| crystal | symmetry | system | method | remark | isotropic ⁶⁹Ga hyperfine coupling a [MHz] | axial ⁶⁹Ga hyperfine coupling b (A∥ = a + 2b) [MHz] |
|---|---|---|---|---|---|---|
| beta-Ga2O3 | C2/m | Al on Ga's site next to Be on Ga's site, charge 0, spin 1/2, on the Ga site with 4 O at a mean 1.84 Å and the Ga site with 6 O at a mean 2.00 Å, about C1 symmetry, nucleus: Ga with 6 O at 1.92 to 2.08 Å, 2.08 Å from the atom with the most spin, the lower in isotropic coupling's size of 2 such | PBEsol on HSE06 geometries | the isotropic part lacks core polarization | -55.7 | -0.90 |
| wurtzite GaN | P63mc | Ca on Ga's site next to Li on Ga's site, charge -2, spin 1/2, about Cs symmetry, nucleus: Ga with 4 N at 1.90 to 1.96 Å, 1.9 Å from the atom with the most spin, mean of 2 alike | DD-PBE0 on HSE06 geometries | the isotropic part lacks core polarization | -99.9 | -1.42 |